Simulation summary

rock-salt TiC [Fm-3m], at 2 GPa | PBE | N(E) within ~0.2 eV of EF 0.149 states/eV per atom
tetragonal TiCo2Al2 [I4/mmm, tetragonal] | LAK | N(E) within ~0.2 eV of EF 0.735 states/eV per atom | spin polarization P close to the Fermi level -39.45 % | largest on-site spin moment 1.820 Bohr magnetons
monoclinic WGeSi [Cm, monoclinic], biaxial ε∥ = -1%, (001) plane | PBE | N(E) within ~0.2 eV of EF 0.183 states/eV per atom | strain energy Es 4.375 meV atom⁻¹ | half-trace of the in-plane stress tensor (compression negative) -4.795 GPa
AuIn4 [Ccce], -2% biaxial strain in the (010) plane | LDA | N(E) within ~0.2 eV of EF 0.413 states/eV per atom
tetragonal Ti2AgCu [P4mm, tetragonal], under +1.12% shear between [001] and [100] | r2SCAN | N(E) within ~0.2 eV of EF 0.548 states/eV per atom | Fermi-surface average of vF 3.817 10⁵ m/s
orthorhombic Zr2Nb3CN4 [Immm, orthorhombic] | PBE | N(E) within ~0.2 eV of EF 0.420 states/eV per atom
monoclinic SnReS4 [P2/m, monoclinic] | rSCAN (remark: doubtful: the average over energy may be far from the value at the Fermi level itself, and can even change the other way) | N(E) within ~0.2 eV of EF 0.625 states/eV per atom
Cs2CuF4 [I4/mmm] | LDA | N(E) within ~0.2 eV of EF 0.179 states/eV per atom | spin polarization P close to the Fermi level -57.17 % | largest on-site spin moment 0.660 Bohr magnetons